GGA-PBEsol predicts that the (110) face of tetragonal Sr3YZn4 in P4/mmm (10.6 Å thick) has an electronic DOS in a window of about ±0.2 eV centered on the Fermi energy of 0.879 states/eV per atom.
HSE predicts that the point defect Cd_Hg (9-fold site) in triclinic CsHg in P-1 (1/16 substitution) has an energy of substitution of 0.4 eV.
PET-OMat-S (machine-learned potential) gives the (110) face of tetragonal FePt4Pd4 in I4/mmm (5.8 Å thick) a surface formation energy of 1.6 J/m².
WC predicts that the (100) face of tetragonal TaRhNiCu in I-4m2 (7.6 Å thick) (remark: doubtful: it includes the strain energy of another functional's geometry) has a surface formation energy of 3.0 J/m².
HSE predicts that the neutral point defect Ba_i in hexagonal BaMg6Zn4 in P-6m2 (33-atom host supercell, chemical potentials taken from the elemental phases) (remark: doubtful: it includes the strain energy of another functional's geometry) has a ΔEf of 2.8 eV.
HSE gives the (001) face of monoclinic Ta2Pt4Ni3 in C2/m (7.5 Å thick) an electronic DOS in a window of about ±0.2 eV centered on the Fermi energy of 0.647 states/eV per atom.
GGA-PBEsol gives monoclinic Cd5STe4 in Cm a volume per atom of 32 Å³/atom.
PBEsol+D3(BJ) gives MgCd2STe2 in Cm a CBM effective mass of 0.12 m_e.
r²SCAN predicts that the neutral point defect V_Nb in tetragonal Nb2Cr in I4/mmm (27-atom supercell) has an average outward relaxation of the first-neighbor shell around the defect of -0.031 Å and a largest atomic shift in the host crystal of 0.145 Å.
HSE06+D3(BJ) gives monoclinic Mo2W2ReS9Te in Cm a maximum atom-resolved spin moment of 0.682 μB and a ΔH_mix relative to Mo4ReS9Te (Cm) and W4ReS9Te (Cm) of 1.014 meV/atom.
GGA-PBEsol gives tetragonal CuTiGe in I4/mmm a bulk modulus of 150 GPa.
HSE predicts that the point defect S_O (4-fold site) in monoclinic Ba2LaTaO6 in C2/m (4.17% S doping) has a calculated largest gap near EF of 4.421 eV and a calculated energy gap between occupied and unoccupied states of 4.421 eV.
rVV10 predicts that the (100) face of orthorhombic Sb2OS2 in Cmc2_1 (3.9 Å thick) (remark: doubtful: it includes the strain energy of another functional's geometry) has a surface formation energy of 0.3 J/m².
GGA-PBEsol predicts that monoclinic K2SbBr5 in C2 has a shortest nearest-neighbor distance of 2.633 Å.
LAK gives cubic Mg3FeO4 in Pm-3m (remark: doubtful: it includes the strain energy of another functional's geometry) a ΔH_mix relative to FeO (Fm-3m) and MgO (Fm-3m) of 52.90 meV/atom.
HSE predicts that Au substituting for Pd (site 3 of 5) in Pd2CuSn in Pmmm (6.25% Au) has an electronic DOS in a window of about ±0.4 eV centered on the Fermi energy of 0.380 states/eV per atom.
GGA-PBEsol gives the point defect Br_Te (4-fold site) in monoclinic Tl2Te3 in C2/m (1/18 substitution) an a-axis lattice constant of 10.12 Å, a unit-cell parameter b of 8.329 Å, a c lattice constant of 4.258 Å, a mean dopant–neighbour distance over the 4 closest atoms of 3.244 Å and a per-atom volume change ΔV/V0 of 0.170 %.
optPBE-vdW predicts that Se substituting for O (5-fold site) in Cd2SnO4 in Pbam (1 in 16) has an energy of substitution of 3.1 eV.
HSE gives the (100) surface of SrMnSi in P4/nmm (5.9 Å film) (remark: doubtful) a work function of 2.8 eV.
r2SCAN+rVV10 predicts that tetragonal MgSc3Ni2 in P4/mmm has an electronic DOS in a window of about ±0.2 eV centered on the Fermi energy of 0.669 states/eV per atom.
SevenNet-0 (machine-learned potential) gives triclinic Ag4Hg2Sn2Se3S5 in P1 a polycrystalline transverse sound velocity of 1.257 km/s and a Debye temperature ΘD from the average sound velocity of 141.4 K.
r2SCAN+rVV10 predicts that the point defect Cu_Nb in A15 Nb3In (1/24 substitution) has an electronic DOS in a window of about ±0.4 eV centered on the Fermi energy of 1.015 states/eV per atom.
r²SCAN gives the point defect Ti_Hf (site 2 of 2) in trigonal Hf3Ta2NbC6 in P-3m1 (1/9 substitution) an electronic DOS in a window of about ±0.4 eV centered on the Fermi energy of 0.267 states/eV per atom.
HISS predicts that the (110) surface of RuCoCuAl in F-43m (8.2 Å film) has a calculated VBM–CBM gap of 0.0 eV.